Computed values

Crystal	Symmetry	System	Theory	Remark	Result
hydroxylated m-ZrO<sub>2</sub>(-111) with 4.5 bridging OH/nm²	-	reaction [C2H3O2]* + Hf(NMe2)4 → NMe2* + [C2H3O2]Hf(NMe2)3* (Hf(NMe2)4 = tetrakis(dimethylamido)hafnium) at a full inhibitor layer of acetic acid (bound by AcOH + OH* → C2H3O2* + H2O; 4.5 per nm²), less one molecule per cell,, 1.33 nm² cell, gas at 10 Pa	transition-state theory on r2SCAN+rVV10	not checked against measurements; an unconfirmed saddle; with estimated vibrations	log10 of the forward prefactor in s⁻¹ at 250 °C, with the adsorbed state as the initial state 13.1; log10 of the surface reaction rate constant relative to the adsorbed state, k in s⁻¹, T = 250 °C 1.0
α-quartz SiO<sub>2</sub>	P3<sub>2</sub>21	N interstitial defect, in the growth that favours it most, with chemical potentials relative to the elements of -1.03 eV for N	r2SCAN with HSE06 band edges	a lower state may be missing; not checked against measurements	defect formation energy at the valence band maximum (q = +2) 2.15 eV; defect formation energy at the valence band maximum (q = +1) 3.35 eV; defect formation energy at the valence band maximum (q = 0) 5.58 eV; defect formation energy at the valence band maximum (q = -1) 10.31 eV; defect formation energy at the valence band maximum (q = -2) 17.34 eV; defect formation energy E^f for a mid-gap Fermi level 5.58 eV
amorphous In-Ga-Zn oxide (In:Ga:Zn = 3:1:2)	-	O atom (bonded to 2 In and 2 Zn at 1.97 to 2.15 Å), defect-free, quenched sample 6	DFT (r2SCAN)	such values missed their lab check; a learned potential made the glass	¹⁷O QCC (C_Q) 1.29 MHz; electric field gradient asymmetry parameter 0.28
hexagonal La<sub>2</sub>O<sub>3</sub>	-	Re-for-La substitution	DFT (r2SCAN)	-	d<sub>min</sub>(Re–O), q = -4 2.02 Å; rhenium displacement from the lattice site in the -4 charge state 0.98 Å
the gas-phase dissociation GeH2(SiH3)⁻ → GeH(SiH3) + H⁻	-	-	ωB97M-V//ωB97X-D3(BJ)	not checked against measurements	D(0 K) 3.73 eV
wurtzite GaN	-	Ge-for-N substitution, charge 0, spin 1/2, about C1 symmetry, nucleus: Ga with 3 N at 1.95 Å and 1 Ge at 2.24 Å, 2.24 Å from the atom with the most spin	PBEsol on HSE06 geometries	the isotropic part lacks core polarization	⁶⁹Ga isotropic hyperfine coupling -52.5 MHz; ⁶⁹Ga anisotropic hyperfine parameter b (A∥ = a + 2b) -1.34 MHz
diamond cubic Si	-	complex formed by a Cl interstitial defect and C at a substitutional site, charge +1, C1 symmetry, local vibrational mode: the highest of 3, mainly a stretch of Si-C	PBEsol at r2SCAN's lattice	-	harmonic frequency calculated in the 64-atom host supercell with one k-point 643 cm-1
Cu (111), bare	-	dichlorobis(cyclopentadienyl)hafnium adsorbed, 0.88 nm² cell	RPBE//r2SCAN+rVV10	not checked against measurements	molecular E<sub>ads</sub>, negative for exothermic adsorption 0.41 eV
nitrogen substituting for oxygen in amorphous indium gallium zinc oxide (In:Ga:Zn = 3:2:1)	-	at an O site originally bonded to Ga at 1.88 Å, Ga at 1.89 Å, In at 2.25 Å, In at 2.29 Å, Fermi level at the conduction band minimum, against ½N2 and ½O2	DFT (r2SCAN)	a learned potential made the glass; not checked against measurements, and a related check on crystals missed; a single hole may be bound too weakly; one site in one model	defect formation energy, q = 0 4.76 eV
pristine m-HfO<sub>2</sub>(001)	-	ordered monolayer of the alcohol C4H10O (R-OH → RO* + H*, R = butyl, H* on a surface anion), 3.79 molecules per nm², 1 per cell	optB88-vdW on rev-vdW-DF2 geometries	not checked against measurements	monolayer formation energy per molecule from the uncoated substrate and the vapor (negative values favorable) -2.54 eV
Ca2HfO4	Pbca	-	DD-PBE0 on r2SCAN+rVV10 geometries	-	theoretical bandgap energy 6.84 eV
bare TiN(100)	-	reaction MoO2Cl2 → MoO2Cl* + Cl* at a full inhibitor layer of HCOOH (bound by HCOOH → CHO2* + ½ H2; 5.6 per nm²), less one molecule per cell,, 1.78 nm² cell	r2SCAN+rVV10	not checked against measurements; from a constrained structure, not a true saddle	E<sub>TS</sub> relative to the separated reactants -2.24 eV; activation energy from the adsorbed state 0.18 eV; ΔE‡ shift of the TS level by the inhibitor (inhibited − uninhibited, best site on each) 1.71 eV
W	Im-3m	substrate-free layer, 0.22 nm thick, parallel to the (110) plane, 1 atomic layer, 300 K, current along [001]	PBEsol + non-self-consistent spin-orbit coupling on rescaled r2SCAN geometries	not checked against measurements	ballistic conductance per unit width at E − E<sub>F</sub> = -0.2 eV 8.96 G₀/nm; ballistic conductance per unit width at E − E<sub>F</sub> = -0.1 eV 9.13 G₀/nm; ballistic conductance per unit width at E − E<sub>F</sub> = +0.1 eV 9.25 G₀/nm; ballistic conductance per unit width at E − E<sub>F</sub> = +0.2 eV 9.17 G₀/nm
the aqueous cleavage of the Al-N bond of Al(OH)2(H2O)-NHAl(OH)2(H2O) (a cluster model of AlN) by OH⁻	-	3 further explicit waters, etchant at 1 mol/L, hydrolysis	r2SCAN-D4/SMD//B3LYP-D4	this method missed its lab check; includes the metal's uptake of water; the metal may hold too few waters; forms with a further bridge, which can be much lower, were left out	Gibbs free energy of association of the separated reactants into the reactant complex at 25 °C -56.5 kJ mol⁻¹; ΔG<sub>TS</sub> relative to the free reactants for Al–N bond scission at 25 °C -10.5 kJ mol⁻¹; G<sub>rel</sub> of the product complex (25 °C, reference: infinitely separated reactants) -88.1 kJ mol⁻¹
a-HfO<sub>2</sub>/a-Al<sub>2</sub>O<sub>3</sub> stack	-	O atom (bonded to 3 Hf at 2.05 to 2.14 Å; 3.8 Å from the defect's centre; 4.1 Å into the amorphous HfO2 from the interface) at interstitial H (charge -1; 4.2 Å into the amorphous HfO2 from the interface) in a stack	PBEsol ΔSCF on HSE06 geometries	atoms' shifts narrowly missed their lab check; one small model of the interface; includes a wider rearrangement of the stack	O 1s chemical shift from the average binding energy in the bulk-like region of the amorphous HfO<sub>2</sub> in the absence of the defect -0.41 eV; initial-state part of ΔE<sub>B</sub>(O 1s) w.r.t. the mean E<sub>B</sub> of interior sites in amorphous HfO<sub>2</sub> with the defect absent -0.43 eV; final-state contribution to the O 1s core-level shift relative to the mean line inside defect-free amorphous HfO<sub>2</sub> 0.02 eV
(001)-oriented polar orthorhombic Hf<sub>0.5</sub>Zr<sub>0.5</sub>O<sub>2</sub> (space group Pca2_1) between short-circuited titanium-terminated TiN(111) electrodes	-	8 cation planes thick, ordered alloy, rock-salt TiN strained to fit the film, abrupt single-domain model, polarization counted from cubic fluorite, with 1/2 F added for each outermost cation at its top interface, polarized toward the top interface	spin-polarized r2SCAN+rVV10 on geometries relaxed without spin	not checked against measurements; the reference film became distorted at an interface; includes any change in the interface's reconstruction	energy change from the stoichiometric interface (relative to F2 at 0 K, uncorrected) -5.06 eV per F added
low-density a-InGaZnO<sub>4</sub> (ρ = 5.53 g/cm³)	-	In atom (bonded to 5 O; 3.76 Å from the defect) at interstitial H (charge -1; as H on metal; nearest metals Ga at 1.5 Å, Ga at 2.5 Å, Zn at 2.8 Å, Ga at 3.3 Å and Ga at 3.4 Å)	DFT (r2SCAN)	such values missed their lab check, which had only other elements; a learned potential made the glass; usually not the lowest form at this charge; includes a lasting rearrangement of the glass	¹¹⁵In NQCC (C_Q) 166 MHz; electric field gradient asymmetry parameter 0.76
cation-anion co-doped m-ZrO<sub>2</sub> (P21/c), Ga on 12.5% of cation sites, F on 6.25% of anion sites	-	stress-free, one quasi-random Zr28Ga4O60F4 cell	r2SCAN+rVV10	not checked against measurements	mean optical dielectric constant 4.65
gas-phase dissociative ionization e⁻ + SeH(vinyl) → SeH⁺ + C2H3 + 2 e⁻	-	-	B2GP-PLYP-D3(BJ)//ωB97X-D3(BJ)	not checked against measurements	0 K thermochemical limit for the reaction 12.79 eV
gaseous CHF2O	-	name: difluoromethoxy radical	ωB97M-V//ωB97X-D3(BJ)	-	adiabatic EA 3.68 eV
2H-WS2	P63/mmc	interstitial H, 2H polytype, at the measured lattice, charge +1, atom: S with 3 W at 2.40 to 2.44 Å, 2.4 Å from the defect	DFT (r2SCAN)	-	net Bader charge on S in the ground state -0.63 e; defect-induced change in the Bader charge on sulfur 0.05 e
the reaction N2H4* + F* → NH2NH* + HF* on Mo(110) precovered with 7.1 F per nm²	-	1.12 nm² cell	r2SCAN+rVV10//rev-vdW-DF2	not checked against measurements; the layer rearranges into a higher form than its reference, and a lower one may exist; an adsorbed state may be short-lived	reaction energy at infinite separation of the adsorbed species 0.52 eV
one Ni adatom on free-standing monolayer 1H-MoS<sub>2</sub> with one Mo replaced by Re	-	where it lands	r2SCAN+rVV10	the spin state depends on the k-mesh	Ni magnetic moment (Hirshfeld) 0.01 μB; total spin magnetic moment 1 μB
gas-phase dissociative electron attachment e⁻ + AlCl3(SMe2) → AlCl3⁻ + Me2S	-	-	CCSD(T)//ωB97X-D3(BJ)	not checked against measurements	0 K thermochemical limit for the reaction -0.09 eV